Calculated properties

Within r²SCAN, cubic Cd3Ga4MoO12 in Ia-3, cubic is found to have a volume of 12 Å³/atom.

Within r2SCAN+rVV10, hexagonal RbCdSb in P-6m2, hexagonal is found to have a volume of 37 Å³/atom.